With the study of a defect (r2SCAN+rVV10, against HSE06's band edges), we obtain for a hydrogen interstitial (Hᵢ) in PbICl (space group P4/nmm) a mid-gap defect formation energy in the most favourable chemical-potential limit of 1.35 eV.
With the study of a defect (r2SCAN, against HSE06's band edges), we obtain for a hydrogen interstitial (Hᵢ) in NbInCu₂Se₄ (space group Ama2) a mid-gap defect formation energy in the most favourable chemical-potential limit of 1.43 eV.
With the study of a defect (r2SCAN, against HSE06's band edges, with one trapped carrier's self-interaction removed), we obtain for selenium on the bromine site (Se(Br)) in Sr₂NBr (space group R3̄m) a mid-gap defect formation energy in the most favourable chemical-potential limit of 0.69 eV, a defect-related photoluminescence (PL) peak energy of 1.84 eV and a defect capture barrier Eb (classical) of 1.99 eV.
With the study of a defect (r2SCAN, against HSE06's band edges, with one trapped carrier's self-interaction removed), we obtain for phosphorus on the sulfur site (P(S)) in AlInS₃ (space group C2/m) a mid-gap defect formation energy in the most favourable chemical-potential limit of 1.38 eV, an E_peak of the acceptor emission of 0.75 eV and a defect capture barrier Eb (classical) of 0.17 eV.
With the study of a defect (r2SCAN, against HSE06's band edges), we obtain for a hydrogen interstitial (Hᵢ) in beta-Cd₃TeO₆ a mid-gap defect formation energy in the most favourable chemical-potential limit of -0.41 eV.
With the study of a defect (r2SCAN+rVV10, against HSE06's band edges), we obtain for a hydrogen interstitial (Hᵢ) in RhZrSb (space group F4̄3m) a mid-gap defect formation energy in the most favourable chemical-potential limit of 1.66 eV and an E_f(H_i⁺, EF = E_VBM) of 0.89 eV.
Calculations on a hydrogen interstitial (Hᵢ) in RhKCs₂F₆ (space group Fm3̄m) with the study of a defect (r2SCAN+rVV10, against HSE06's band edges) yield a mid-gap defect formation energy in the most favourable chemical-potential limit of 2.44 eV and an E_f(H_i⁺, EF = E_VBM) of -0.01 eV.
Calculations on a hydrogen interstitial (Hᵢ) in TaNaO₂ (space group P6₃/mmc) with the study of a defect (r2SCAN+rVV10, against HSE06's band edges) yield a mid-gap defect formation energy in the most favourable chemical-potential limit of 2.67 eV.
With the study of a defect (r2SCAN, against HSE06's band edges), we obtain for N on O's site in Rb4PbU3O12 (space group Im-3m) a mid-gap defect formation energy in the most favourable chemical-potential limit of 3.45 eV.
With the study of a defect (r2SCAN, against HSE06's band edges), we obtain for a hydrogen interstitial (Hᵢ) in half-Heusler MgLiSb a mid-gap defect formation energy in the most favourable chemical-potential limit of 2.07 eV and an E_f(H_i⁺, EF = E_VBM) of 1.30 eV.
With the study of a defect (r2SCAN+rVV10, against HSE06's band edges), we obtain for a hydrogen interstitial (Hᵢ) in Tl₂CO₃ (space group C2/m) a mid-gap defect formation energy in the most favourable chemical-potential limit of 0.48 eV.
With the study of a defect (r2SCAN+rVV10, against HSE06's band edges), we obtain for interstitial H in RbLiSe (space group P4/nmm) a mid-gap defect formation energy in the most favourable chemical-potential limit of 2.02 eV.